First-principles data

Zr2Nb2C3 (R3m), neutral Nb vacancy (3-fold site), 28-atom cell, from the pure elements by vdW-DF3-opt1 (remark: doubtful: it includes the strain energy of another functional's geometry) → energy of formation 3.70 eV
V3FeGaSe8 (R3m), neutral Se vacancy (next to 1 Fe and 2 V), 26-atom cell, from the pure elements by DFT-r2SCAN (remark: doubtful: the cells may differ in a second way, such as a distortion that only some of them made, so their differences needn't come from the stated change) → energy of formation 1.60 eV
Cr (Pm-3n), Ru substituting for Cr (12-fold site), 1 in 32 by DFT-PBEsol → energy of substitution 0.00 eV
magnesium gallium selenide (P-42m) by SevenNet-0 (machine-learned potential) → formation energy from the elements -0.79 eV per atom
TaFe (Pm-3m) by DFT-r2SCAN → theoretical VBM–CBM gap 0.00 eV
Ca6PdBi2 (P-62m) by optB88-vdW (remark: doubtful: it includes the strain energy of another functional's geometry) → formation energy from the elements -0.72 eV per atom
AlCu2Ta (P4mm), Cd_Al, substituted fraction x = 1/8 by DFT-r2SCAN → lattice constant a 2.841 angstrom, lattice parameter c 6.945 angstrom, average distance from the impurity site to the 13 nearest atoms 2.812 angstrom, relative change in mean atomic volume 1.272 %
PtRhYSi2 (I-4m2), Rh_i×, simulation box of 25 atoms by optPBE-vdW → DOS within ~0.4 eV of E_F 0.484 states/eV per atom
LiO2Cl (P4_2/ncm), ultrathin sheet, thickness 1 layer by rev-vdW-DF2 → conduction band minimum below the vacuum level 2.08 eV
InIr2Ti (I4/mmm) by TPSS (remark: doubtful: it includes the strain energy of another functional's geometry) → formation energy from the elements -0.59 eV per atom
Ga2In4P3As3 (Pm), Ga_In× (site 1 of 4), simulation box of 24 atoms by HSE12s → theoretical largest gap near E_F 0.965 eV, theoretical ε(lowest unoccupied) − ε(highest occupied) 0.965 eV
HgRbF2Br(0 1 0) surface (P2_1/m), t_film = 7.3 Å by DFT-PBEsol → theoretical minimum direct energy gap 2.684 eV
Al6Fe (Cmcm), Na_Al (site 2 of 3), substituted fraction x = 1/24 by MS-B86bl (remark: doubtful: it includes the strain energy of another functional's geometry) → energy of substitution 1.59 eV
lanthanum(III) selenide(0 0 1) surface (P2_1/m), t_film = 8.4 Å by HISS → theoretical VBM–CBM gap 2.01 eV [observed: bulk La2Se3 (I-43d): band gap = 2.3 eV]
ZrTi5C6 (C2/m), (010) surface, 9.3 Å film by HISS → DOS within ~0.2 eV of E_F 0.181 states/eV per atom
iron monoboride (Cmcm), Mn_Fe, substituted fraction x = 1/12 by v2-sregTM → DOS within ~0.4 eV of E_F 0.625 states/eV per atom, near-E_F spin polarization -39.46 %, net magnetic moment of the simulation cell (spin only) 16.42 μB, largest atomic spin magnetic moment 1.914 μB
Sc8As4S3 (C2/m), Ti_Sc (next to 2 As and 3 S), substituted fraction x = 1/16 by r2SCAN+rVV10 → energy of substitution 1.46 eV
IrZrAs (Imm2) by MS0 → DOS within ~0.4 eV of E_F 0.389 states/eV per atom
Pb4S3Se (P2/m), Se_S× (site 1 of 3), simulation box of 32 atoms by DFT-HSE06 → theoretical largest gap near E_F 0.680 eV, theoretical ε(lowest unoccupied) − ε(highest occupied) 0.680 eV
RbCa2Cl5 (Immm), (100) surface, 8.4 Å film by DFT-PBEsol → specific surface energy 0.23 J/m2
SnGeSi(0 1 0) surface (Imma), hydrogen-terminated film, 8.4 Å thick by GAM → conduction band minimum below the vacuum level 3.45 eV
Sr3CaZn2 (P4/mmm), (110) surface, 8.2 Å film by DFT-r2SCAN → work function Φ 2.73 eV
Ni4Nb(0 0 1) surface (Imma), t_film = 12.2 Å by MGGAC → DOS within ~0.2 eV of E_F 0.748 states/eV per atom
LiHAlPO5 (P-1), Pb substituting for Al (site 1 of 2), 1 in 4 by GW (G0W0 from r2SCAN) → theoretical largest gap near E_F 3.857 eV, theoretical ε(lowest unoccupied) − ε(highest occupied) 2.231 eV
Sc2S2Te(0 1 0) surface (Immm), t_film = 7.6 Å by DFT-PBEsol → conduction band minimum below the vacuum level 4.29 eV
Zn2Hg3Te5(11-20) surface (R3m), t_film = 9.0 Å by DFT-r2SCAN → E_vac − E_VBM 5.28 eV
W3MoS5Te3 (Cm) by r2SCAN+D3(BJ)-ATM → theoretical largest gap near E_F 0.808 eV, theoretical ε(lowest unoccupied) − ε(highest occupied) 0.808 eV
InPdCa4(1 1 0) surface (C2/c), t_film = 14.5 Å by r2SCAN+rVV10 → work function Φ 3.33 eV
MnBa3Sb2O6 (P-3m1) by DFT-r2SCAN → bulk modulus B 77 GPa
Zn3STe2 (P63mc), neutral S vacancy, 36-atom cell by r2SCAN+D4 → theoretical largest gap near E_F 1.010 eV, theoretical ε(lowest unoccupied) − ε(highest occupied) 1.010 eV
AgRuO4(0 1 0) surface (P-1), t_film = 9.6 Å by DFT-PBEsol → work function Φ 5.51 eV
CuPtBa2 (R3m), Rb_Ba (site 1 of 2), substituted fraction x = 1/14 by MACE-MPA-0 (machine-learned potential) → energy of substitution 0.91 eV